{"formula": "interstitial O in the HfO₂/Si(001) interface region", "case": "6.5 Å into the amorphous HfO2 from interface 1, the upper (001) face of Si against HfO2, bonded to 3 Hf + 1 O at charge 0, bonded to 3 Hf at charge -2", "xc": "HISS", "remark": "one site in one model; one charge is only metastable; includes a wider rearrangement of the stack; its depth differs with its charge; the same calculation in HSE06 missed its lab check", "transition level above valence band of Si (0/-2) [eV]": -0.82}